Ag3CuTeS (P21/m) by HSE06+D3 => formation energy per atom -0.11 eV per atom
WSi3 (No. 11) by r²SCAN => formation energy per atom -0.12 eV per atom
PtNi2CuO5 (No. 12) by r²SCAN+U => formation energy per atom -0.94 eV per atom
VNbO5 (No. 31) by r²SCAN => formation energy per atom -2.65 eV per atom
Ge2TaO6 (P21/c) by r²SCAN => formation energy per atom -2.12 eV per atom
IrTi3Sc2O12 (No. 149) by r²SCAN+U => formation energy per atom -2.87 eV per atom
CoTi2Te5 (P-3m1) by r²SCAN+rVV10 => formation energy per atom -0.61 eV per atom
PtReTi3 (No. 107) by PBEsol => formation energy per atom -0.61 eV per atom
AlPt4Hf (No. 139) by r²SCAN => formation energy per atom -1.14 eV per atom
Rh4FeCuLi2O9 (No. 8) by r²SCAN+U => formation energy per atom -1.24 eV per atom
calcite-type scandium borate by r²SCAN => formation energy per atom -3.27 eV per atom
NiMnN2 (R-3m) by r²SCAN => formation energy per atom -0.01 eV per atom
Ga2TaO5 (Pc) by r²SCAN => formation energy per atom -2.43 eV per atom
BaCrMoTe4 (P1) by r²SCAN => formation energy per atom -0.80 eV per atom
Sc3Ge (No. 62) by r²SCAN => formation energy per atom -0.56 eV per atom
Zn2MnHf (No. 139) by r²SCAN => formation energy per atom -0.08 eV per atom